At the DFT (r2SCAN) level, the (3 1 0) antiphase domain boundary with translation vector 1/2[1 -1 1] in RuAl with the CsCl structure shows a V_exc per unit area of 0.10 Å, a shortest Al–Al interatomic distance of 2.77 Å, a shortest Al–Ru interatomic distance of 2.50 Å and a shortest Ru–Ru interatomic distance of 2.59 Å.

At the DFT (r2SCAN) level, the asymmetric 48.9° grain boundary (1 -4 0)/(-10 -2 7) (Σ51) in L12 Al3Sc shows a V_exc per unit area of 0.58 Å, a shortest Al–Al interatomic distance of 2.44 Å, a shortest Al–Sc interatomic distance of 2.66 Å and a shortest Sc–Sc interatomic distance of 3.24 Å.

At the DFT (r2SCAN) level, the (3 1 0) antiphase domain boundary with translation vector 1/2[1 -1 1] in NiAl with the CsCl structure shows a V_exc per unit area of 0.05 Å, a shortest Al–Al interatomic distance of 2.69 Å, a shortest Al–Ni interatomic distance of 2.38 Å and a shortest Ni–Ni interatomic distance of 2.52 Å.